Computed values

rev-vdW-DF2 run on reaction RuO(cymene)* → RuO* + cymene* on Ru(10-11), cymene: p-cymene (remark: this method puts whole depositions too far uphill; an adsorbate's ring lies on the surface, and has nearly left its metal) finished: reaction energy for separately adsorbed reactants and products = -0.37 eV
DFT (r2SCAN) run on a-In–Ga–Zn–O with cation ratio In:Ga:Zn = 5:1:3, In atom (bonded to 6 O; 3.92 Å from the defect) at an O vacancy (charge +2; the missing O was bonded to 2 In and 2 Zn; nearest metals In at 2.3 Å, In at 2.5 Å, Zn at 2.5 Å, Zn at 2.7 Å and Zn at 2.8 Å) (remark: not checked against measurements; a learned potential made the glass; includes a lasting rearrangement of the glass; without the cell's charged background, about 0.2 eV higher per unit of positive charge; with the core hole its sign may differ) finished: initial-state In 1s binding energy relative to the average for indium in the defect-free film = -0.23 eV, In 1s binding energy shift without final-state effects, relative to the same atom in the absence of the defect = 0.43 eV
r2SCAN ΔSCF on r2SCAN+rVV10 geometries run on bare (110) face of GaAs, surface Ga atom (bonded to 3 As, and to O of the adsorbate; 0.3 Å below the adsorbate-free surface's top heavy atom) beside the adsorbed product of the step MeOH → OMe* + H* (MeOH dissociates at a bond to H), θ = 0.74 nm⁻² (remark: its lab check passed, but had no case like this; the product may have lower forms) finished: binding energy offset of the gallium 2p3/2 photoemission peak from the substrate's own peak = -0.21 eV, Ga 2p3/2 CLS in the initial-state approximation, relative to the substrate peak = -0.69 eV, final-state contribution to the Ga 2p3/2 core-level shift relative to the substrate peak = 0.48 eV
r2SCAN+rVV10 run on clean m-HfO2(-111), C atom (bonded to O and 2 C, and to O of the surface) of intact adsorbed acetone, θ = 0.76 nm⁻² (remark: a bond of the surface opens) finished: r(C-O) = 1.37 Å, carbon–carbon bond length = 1.52 Å, adsorbate–surface C–O bond length = 1.47 Å, Δz above the uppermost heavy atom of the adsorbate-free surface = 1.1 Å
r2SCAN+rVV10 run on fivefold site on the (01-12) surface of GaF3, reaction Ga(acnac)* + F* + Hacnac(g) → Ga(acnac)2* + HF(g) (acnac = 4-iminopent-2-en-2-olate) at a top Ga atom (originally bonded to 5 F), periodic surface cell, 2.01 nm² in area (remark: not checked against measurements; a state may be metastable) finished: reaction energy of ligand uptake = 0.33 eV
r2SCAN+rVV10 on rescaled r2SCAN geometries run on TaB2 in #191, V_B–C complex, 3 B in the C coordination shell, counting B vacancy formation relative to pure B, C supplied by CH4 with loss of H2 (remark: not checked against measurements; the real crystal is probably full of vacancies, unlike this ideal one) finished: solution energy E_sol excluding zero-point energy = 4.03 eV, zero-point-corrected dissolution energy (zero-point term from r²SCAN) = 3.46 eV
RPBE on r2SCAN geometries run on initially bare TiN(100), after adding 8.4 Cl per nm², one impact of a neutral 25 eV Ar atom, impinging along the normal 0.1 Å from the top atom (Cl), path 0.10 Å from Cl raised 2.2 Å above the top and 0.10 Å from Ti at the top, 0 K substrate, snapshot at maximum force on the projectile (remark: not checked against measurements; one trajectory, not a mean) finished: potential energy with respect to the substrate at rest and the projectile at infinite separation = 13.85 eV
r2SCAN ΔSCF on r2SCAN+rVV10 geometries run on bare hexagonal La2O3(0001), Cl atom (in Cl4Si2; bonded to Si; one of 2 alike) of reacted Si2Cl6 (split into Cl4Si2 (on La and O) and 2 × Cl (on La)), coverage 0.83 per nm² (remark: its lab check passed, but had no case like this; other products may be lower; a little less sure, as it converged slowly) finished: binding energy Eb of the chlorine 2p3/2 level with respect to the vacuum level of the surface without adsorbates (calibrated to one measured line) = 204.19 eV